[r2SCAN with half a core hole] InGaZnO4 (amorphous, quench rate = 270 K/ps), O atom (of a hydroxyl; neighbours Zn at 2.05 Å (which has 4 O), Ga at 2.06 Å (5 O), In at 2.59 Å (6 O); H at 0.976 Å; 0.98 Å from the defect) at interstitial H (charge +1; as a hydroxyl; nearest metals Ga at 2.4 Å, Zn at 2.5 Å, Zn at 2.6 Å, In at 2.9 Å and Zn at 2.9 Å) (remark: such values missed their lab check; a learned potential made the glass; includes a lasting rearrangement of the glass): O K-edge XAS onset shift vs. the same atom in the defect-free structure = 1.65 eV, O K-edge XAS centroid shift vs. the same atom in the defect-free structure = 1.33 eV
[r2SCAN with half a core hole] amorphous mixed oxide of indium, gallium and zinc in the atomic proportions 1:3:6, O atom (neighbours Ga at 1.84 Å (which has 4 O), Zn at 1.89 Å (3 O), In at 2.06 Å (5 O); 2.56 Å from the defect) at an O vacancy (charge +2; the missing O was bonded to 1 In and 3 Zn; nearest metals Zn at 2.2 Å, In at 2.4 Å, Zn at 2.8 Å, Ga at 3.0 Å and Zn at 3.0 Å) (remark: such values missed their lab check; a learned potential made the glass): O K-edge XAS onset shift vs. the same atom in the defect-free structure = 0.24 eV, O K-edge XAS centroid shift vs. the same atom in the defect-free structure = -0.24 eV